{"formula": "4H-carborundum", "sg": "P63mc", "case": "Cl(C)-Al(Si) complex, 4H polytype, charge 0, on the Si site with 4 C at 1.89 to 1.90 Å and the C site with 4 Si at 1.88 to 1.90 Å, atom: Si with 3 C at 1.85 Å and 3 Si at 2.48 to 2.50 Å, 2.6 Å from the defect", "xc": "r2SCAN", "Si Bader charge q (ground state) [e]": 1.95, "defect-induced change in the Bader charge on silicon [e]": -0.79}
{"formula": "clean β-Si3N4(0001) surface", "case": "surface Si atom (bonded to 3 N, and to Xe of the adsorbate; 0.4 Å below the adsorbate-free surface's top heavy atom) beside reacted XeF2 (split into Xe (on Si) and 2 × F (on Si)), coverage 0.67 per nm²", "xc": "r2SCAN on r2SCAN+rVV10 geometries", "remark": "the surface is metastable, as it has a lower form; other products may be lower", "ground-state q_Bader(Si) [e]": 2.89}